Calculated properties

Crystal & System & Functional & Remark & Result \\
\hline
bare (110) face of tungsten & reaction MoCl5 → MoCl4* + Cl* at a full inhibitor layer of butylphosphonic acid (bound by BuPO3H2 → PC4H10O3* + ½ H2; 5.4 per nm²), 1.48 nm² surface unit cell, gas-phase pressure of 10 Pa & transition-state theory on optB88-vdW//r²SCAN+rVV10 & not checked against measurements; an unconfirmed saddle; each molecule is taken to wait as the bound ion; the adsorbed precursor is ionized, so this holds only at about one per cell; with estimated vibrations & Arrhenius activation energy of the surface reaction starting from the adsorbed state at 400 °C 1.14 eV; base-10 logarithm of the unimolecular rate constant from the adsorbed state in s⁻¹ at 400 °C 2.9; log10 of the gross forward rate per site in s⁻¹ at 400 °C, not corrected for the reverse reaction 2.8 \\
bare a-Al₂O₃ & reaction MoCl5 → MoCl4* + Cl* at a full inhibitor layer of (dimethylamino)trimethylsilane (bound by SiMe3(NMe2) → SiC4H12N* + CH3*; 0.9 per nm²), 1.11 nm² surface unit cell, gas-phase pressure of 10 Pa & transition-state theory on optB88-vdW//r²SCAN+rVV10 & not checked against measurements; an unconfirmed saddle; one patch of a glass that a learned potential made; with estimated vibrations & Arrhenius activation energy of the surface reaction starting from the adsorbed state at 400 °C 0.65 eV; base-10 logarithm of the unimolecular rate constant from the adsorbed state in s⁻¹ at 400 °C 8.3; log10 of the back-reaction rate constant in s⁻¹ at 400 °C 8.9; log10 of the gross forward rate per site in s⁻¹ at 400 °C, not corrected for the reverse reaction 4.1 \\
a-SiO₂ (4.1 OH/nm²) & reaction O-H* + HfCpCl3 → O-Hf(C5H5)Cl2* + HCl (HfCpCl3 = trichloro(cyclopentadienyl)hafnium) at a full inhibitor layer of acetic acid (bound by AcOH + OH* → C2H3O2* + H2O; 3.4 per nm²), less one molecule per cell,, 1.45 nm² surface unit cell, gas-phase pressure of 10 Pa & transition-state theory on HSE06-D3(BJ)//r²SCAN+rVV10 & not checked against measurements; one patch of a glass that a learned potential made; the slab has a lower form; with estimated vibrations & Arrhenius activation energy of the surface reaction starting from the adsorbed state at 250 °C 0.72 eV; base-10 logarithm of the unimolecular rate constant from the adsorbed state in s⁻¹ at 250 °C 6.2; log10 of the back-reaction rate constant in s⁻¹ at 250 °C 9.5; Arrhenius activation energy for desorption of the gaseous product at 250 °C 0.30 eV; log10 of the rate coefficient for desorption of the gaseous product in s⁻¹ at 250 °C 11.6; log10 of the reaction probability per surface collision at 250 °C -2.7 \\
Cu2O(100) with 5.6 bridging OH per nm² (a model of copper's native oxide) & reaction CoCp(CO)2 → Co(C5H5)(CO)* + CO (CoCp(CO)2 = dicarbonyl(cyclopentadienyl)cobalt), 1.43 nm² cell, gas at 10 Pa & transition-state theory on optB88-vdW//r²SCAN+rVV10 & r2SCAN+rVV10 missed its lab check on sticking probabilities; a structure isn't fully relaxed & Arrhenius activation energy of the surface reaction starting from the adsorbed state at 250 °C 1.16 eV; base-10 logarithm of the unimolecular rate constant from the adsorbed state in s⁻¹ at 250 °C 0.8; log10 of the back-reaction rate constant in s⁻¹ at 250 °C 12.1; log10 of the reaction probability per surface collision at 250 °C -10.7 \\
bare (0001) face of ruthenium & reaction Ru(tmm)(CO)3 → Ru(tmm)(CO)2* + CO* (Ru(tmm)(CO)3 = tricarbonyl(trimethylenemethane)ruthenium) at a full inhibitor layer of aniline (bound by aniline → C6H6N* + ½ H2; 1.9 per nm²), 1.57 nm² surface unit cell, gas-phase pressure of 10 Pa & transition-state theory on rev-vdW-DF2//r²SCAN+rVV10 & not checked against measurements; with estimated vibrations & Arrhenius activation energy of the surface reaction starting from the adsorbed state at 250 °C 0.17 eV; base-10 logarithm of the unimolecular rate constant from the adsorbed state in s⁻¹ at 250 °C 11.5; log10 of the back-reaction rate constant in s⁻¹ at 250 °C 9.2; log10 of the gross forward rate per site in s⁻¹ at 250 °C, not corrected for the reverse reaction 4.2 \\
AlN(0001), with NH2 on three in four of the top Al atoms and NH3 on the rest & reaction N-H* + Ru(dmpd)2 → N-Ru(dmpd)* + Hdmpd (Ru(dmpd)2 = bis(2,4-dimethylpentadienyl)ruthenium), 1.00 nm² cell, gas at 10 Pa & transition-state theory on rev-vdW-DF2//r²SCAN+rVV10 & this method missed its lab check on sticking probabilities; a lower path may exist; the polar slab has an unscreened field & Arrhenius activation energy of the surface reaction starting from the adsorbed state at 250 °C 2.59 eV; base-10 logarithm of the unimolecular rate constant from the adsorbed state in s⁻¹ at 250 °C -12.3; log10 of the back-reaction rate constant in s⁻¹ at 250 °C 6.8; log10 of the reaction probability per surface collision at 250 °C -24.8 \\
2×1-reconstructed Si(100) with both atoms of each dimer terminated by one Cl apiece & reaction Mo(CO)6 → Mo(CO)5* + CO, 1.18 nm² surface unit cell, gas-phase pressure of 10 Pa & transition-state theory on HSE06-D3(BJ)//r²SCAN+rVV10 & r2SCAN+rVV10 missed its lab check on sticking probabilities & Arrhenius activation energy of the surface reaction starting from the adsorbed state at 250 °C 1.49 eV; base-10 logarithm of the unimolecular rate constant from the adsorbed state in s⁻¹ at 250 °C -0.8; log10 of the back-reaction rate constant in s⁻¹ at 250 °C 7.4; log10 of the reaction probability per surface collision at 250 °C -14.6 \\
bare TiN(100) & reaction HfCp2Cl2 → Hf(C5H5)Cl2* + C5H5* (HfCp2Cl2 = dichlorobis(cyclopentadienyl)hafnium), 1.16 nm² cell, gas at 10 Pa & transition-state theory on rev-vdW-DF2//r²SCAN+rVV10 & this method missed its lab check on sticking probabilities; the path was followed in a higher electronic state & Arrhenius activation energy of the surface reaction starting from the adsorbed state at 250 °C 1.08 eV; base-10 logarithm of the unimolecular rate constant from the adsorbed state in s⁻¹ at 250 °C 2.2; log10 of the back-reaction rate constant in s⁻¹ at 250 °C -6.6; log10 of the reaction probability per surface collision at 250 °C -6.0 \\
amorphous Si₃N₄ surface with 4.3 NH₂ nm⁻² and 4.3 NH nm⁻² & reaction N-H* + SiH2I2 → N-SiH2I* + HI, 1.16 nm² surface unit cell, gas-phase pressure of 10 Pa & transition-state theory on optB88-vdW//r²SCAN+rVV10 & r2SCAN+rVV10 missed its lab check on sticking probabilities; its edge-sharing tetrahedra may be unusually reactive; one patch of a glass that a learned potential made; the adsorbed molecule has a nearly broken bond; the slab has a lower form & Arrhenius activation energy of the surface reaction starting from the adsorbed state at 250 °C 0.40 eV; base-10 logarithm of the unimolecular rate constant from the adsorbed state in s⁻¹ at 250 °C 7.9 \\
bare (111) face of copper & reaction SiMe3Cl → C3H8ClSi* + H* (by C-H scission; SiMe3Cl = chlorotrimethylsilane), 0.88 nm² surface unit cell, gas-phase pressure of 10 Pa & transition-state theory on optB88-vdW//r²SCAN+rVV10 & r2SCAN+rVV10 missed its lab check on sticking probabilities & Arrhenius activation energy of the surface reaction starting from the adsorbed state at 250 °C 1.40 eV; base-10 logarithm of the unimolecular rate constant from the adsorbed state in s⁻¹ at 250 °C -1.4; log10 of the back-reaction rate constant in s⁻¹ at 250 °C 5.8; log10 of the reaction probability per surface collision at 250 °C -12.7 \\
a-HfO₂ (6.7 OH/nm²) & reaction O-H* + SiMe2(nBu)(NMe2) → O-SiMe2(nBu)* + HNMe2 (SiMe2(nBu)(NMe2) = butyl(dimethylamino)dimethylsilane), 1.19 nm² surface unit cell, gas-phase pressure of 10 Pa & transition-state theory on HSE06-D3(BJ)//r²SCAN+rVV10 & r2SCAN+rVV10 missed its lab check on sticking probabilities; crowded by its periodic images; one patch of a glass that a learned potential made & Arrhenius activation energy of the surface reaction starting from the adsorbed state at 250 °C 1.25 eV; base-10 logarithm of the unimolecular rate constant from the adsorbed state in s⁻¹ at 250 °C -0.1 \\
bare (111) face of platinum & reaction [C6H7N]* + Ru(tmm)(CO)3 → [C6H7N]Ru(tmm)(CO)2* + CO (Ru(tmm)(CO)3 = tricarbonyl(trimethylenemethane)ruthenium) at a full inhibitor layer of aniline (bound by aniline → aniline*; 1.8 per nm²), 1.67 nm² surface unit cell, gas-phase pressure of 10 Pa & transition-state theory on optB88-vdW//r²SCAN+rVV10 & not checked against measurements; a spectator ligand has slipped on or left its metal; an unconfirmed saddle; with estimated vibrations & Arrhenius activation energy of the surface reaction starting from the adsorbed state at 250 °C 0.69 eV; base-10 logarithm of the unimolecular rate constant from the adsorbed state in s⁻¹ at 250 °C 6.6; log10 of the back-reaction rate constant in s⁻¹ at 250 °C -1.7; log10 of the gross forward rate per site in s⁻¹ at 250 °C, not corrected for the reverse reaction -0.3 \\
bare (110) face of molybdenum & reaction Hf(NMe2)4 → C8H23HfN4* + H* (by C-H scission; Hf(NMe2)4 = tetrakis(dimethylamido)hafnium) at a full inhibitor layer of butanal (bound by butanal → C4H7O* + ½ H2; 5.9 per nm²), less one molecule per cell,, 1.54 nm² surface unit cell, gas-phase pressure of 10 Pa & transition-state theory on rev-vdW-DF2//r²SCAN+rVV10 & not checked against measurements; with estimated vibrations & Arrhenius activation energy of the surface reaction starting from the adsorbed state at 250 °C 2.05 eV; base-10 logarithm of the unimolecular rate constant from the adsorbed state in s⁻¹ at 250 °C -10.6; log10 of the reaction probability per surface collision at 250 °C -24.8 \\
a-Ta₂O₅ (4.7 OH/nm²) & reaction O-H* + HfCpCl3 → O-Hf(C5H5)Cl2* + HCl (HfCpCl3 = trichloro(cyclopentadienyl)hafnium), 1.27 nm² surface unit cell, gas-phase pressure of 10 Pa & transition-state theory on HSE06-D3(BJ)//r²SCAN+rVV10 & r2SCAN+rVV10 missed its lab check on sticking probabilities; includes a surface proton's move; one patch of a glass that a learned potential made; other bonds change too; the slab has a lower form; with estimated vibrations & Arrhenius activation energy of the surface reaction starting from the adsorbed state at 250 °C 0.79 eV; base-10 logarithm of the unimolecular rate constant from the adsorbed state in s⁻¹ at 250 °C 5.0 \\